First-principles data

r2SCAN run on low-density non-crystalline InGaZnO4 (mass density 4.75 g/cm³), O atom (bonded to 1 In and 2 Ga at 1.81 to 2.26 Å), quenched structure 1, no defects (remark: such values missed their lab check; a learned potential made the glass) finished: electric quadrupole coupling constant C_Q of the O-17 nucleus = 5.38 MHz, quadrupole asymmetry parameter η = 0.53
HSE06 on r2SCAN geometries run on amorphous multicomponent oxide with In, Ga and Zn cations in a mole ratio of 1:3:2, O atom (bonded to 2 In, 1 Ga and 1 Zn; 2.57 Å from the defect) at interstitial H (charge -1; as H on metal; nearest metals In at 1.8 Å, Zn at 2.0 Å, In at 2.8 Å, Ga at 2.9 Å and Zn at 3.2 Å) (remark: such values missed their lab check; a learned potential made the glass; usually not the lowest form at this charge) finished: electric quadrupole coupling constant C_Q of the O-17 nucleus = 3.98 MHz